DFT results

## aluminum, boron in an interstitial position (Bᵢ), in the lowest-lying minimum on its diffusion path
RPBE results
remark: the same calculation in PBEsol missed its lab check
elastic dipole P, with Pij = P δij (positive for expansion of the host): 5.0 eV

## carbon (space group Fd3̄m), lithium in an interstitial position (Liᵢ), in the lowest-lying minimum on its diffusion path
r2SCAN results
remark: this method missed its lab check
one third of the trace of the isotropic elastic dipole tensor, Tr(P)/3, in the +1 charge state with the Fermi energy at the valence-band edge (positive if the defect expands the lattice): 15.6 eV